Simulation summary

Crystal; Space group; Case; Functional; Remark; Electron affinity [eV]
KLi2F3; I4/mmm; (100) surface, 9.4 Å film; r²SCAN+D3(BJ); -; 0.51
SrS3; Aea2; (100) surface, 6.7 Å film; LDA; -; 3.83
BaBePH; P3m1; (11-20) surface, 13.9 Å film; rVV10+SOC; -; 2.44
(001) Gd2SCl4 surface; C2/c; film 6.8 angstroms in thickness; PBEsol; -; 4.02
(110) cubic ZnO2 surface; -; film 5.2 angstroms in thickness; r2SCAN; -; 3.92
Sb3AsS6; -; neutral As-on-Sb antisite (3-fold site) in a sheet, 40-atom cell; r2SCAN; doubtful; 4.40
CdHgS2; -; (100) film, about 10 Å thick ({110} on the underlying cubic axes), with Se for the outermost S; r2SCAN; -; 4.53
(100) CdZn2SSe2 surface; I-4m2; film 10.0 angstroms in thickness; PBEsol; -; 4.10
(110) AgInHfS3 surface; Cmcm; film 10.5 angstroms in thickness; HSE06; -; 4.12
(010) KBr2 surface; C2/m; film 9.8 angstroms in thickness; HSE06; -; 3.66
(100) MgZn2Te3 surface; I-4m2; film 8.7 angstroms in thickness; r²SCAN+D4; -; 3.17
GaAl2N3; I-4m2; (100) surface, 6.3 Å film; r2SCAN; -; 3.27
(110) CaZnAs surface; C2/m; film 11.6 angstroms in thickness; HISS; -; 2.79
(11-20) ordered In0.5Ga0.5P surface; P3m1; film 8.0 angstroms in thickness; r2SCAN; -; 3.68
CaBi2S4; -; neutral Bi-site vacancy in a sheet, 28-atom supercell; HISS; doubtful; 5.04
(11-20) BaVRuO6 surface; P312; film 10.2 angstroms in thickness; PBEsol; not the ground state; 4.99
(100) NaAlI4 surface; I-4; film 7.1 angstroms in thickness; r2SCAN; -; 2.29
(100) Na2MgSnSe4 surface; I-4; film 17.2 angstroms in thickness; HSE06; -; 3.88
(010) YSbS3 surface; P21/m; film 10.1 angstroms in thickness; vdW-DF3-opt1; -; 3.72
(11-20) Cs2NaMnH6 surface; P-3m1; film 12.4 angstroms in thickness; HSE06; -; 1.37
(100) BaSrCdPBi surface; Cmc21; film 6.9 angstroms in thickness; r2SCAN; -; 3.12
(11-20) RbLiSnCl6 surface; P312; film 13.0 angstroms in thickness; PBEsol; -; 5.08
CaPS3; -; neutral Ca-site vacancy in a sheet, 40-atom supercell; r²SCAN+D3(BJ)-ATM; doubtful; 6.93
(110) ordered Cd0.5Hg0.5Te surface; I-42d; film 6.9 angstroms in thickness; BLYP; -; 3.54
NaAgIn2Te4; I-42m; (100) surface, 9.6 Å film; r2SCAN; -; 4.05
(110) Mg5ZnO6 surface; P-4m2; film 4.0 angstroms in thickness; HSEsol; -; 2.89
HfO2; -; (110)-oriented slab, thickness ≈ 11 Å; r2SCAN; -; 1.50
KIrS2; -; (11-20)-oriented slab, thickness: approx. 11 Å, indexing: ordered cell, substitution: Cs for outermost K; HSE06; -; 1.83
(110) Cu2HfSe2Te surface; C2/m; film 3.8 angstroms in thickness; PBEsol; -; 4.51
MgSnSi2O6; -; 2D slab; SCAN+rVV10; doubtful; 0.69
GaAlNP; P3m1; (11-20) surface, 3.5 Å film; HSE06+D3(BJ); -; 2.75
InSbSe; Pm; sheet, 2 layers; HISS; doubtful; 3.54